Within r²SCAN+rVV10, a surface Ni atom (bonded to 4 Si, and to Cl of the adsorbate; 0.2 Å above the adsorbate-free surface's top heavy atom) beside reacted SiMe2Cl2 (split into C2H6ClSi (on Ni and Si) and Cl (on Si)) on clean NiSi(010) (Pnma setting, b the shortest axis) (surface concentration Γ = 0.89 nm⁻²) (remark: the thin slab distorts; the surface is metastable, as it has a lower form; other products may be lower) is found to have a shortest bond length Ni-Si of 2.22 Å, a longest bond length Ni-Si of 2.34 Å and a bond length Ni-Cl (to the adsorbate) of 2.42 Å.
Within r²SCAN+rVV10, bis(cyclopentadienyl)dihydridomolybdenum adsorbed on a full inhibitor layer of (dimethylamino)trimethylsilane (bound by SiMe3(NMe2) → SiC5H14N* + ½ H2; 2.0 per nm²) on bare Mo(110) surface (A = 1.54 nm² per cell) (remark: not checked against measurements; it binds more strongly between the inhibitors) is found to have a molecular adsorption energy (negative if bound) of -0.65 eV.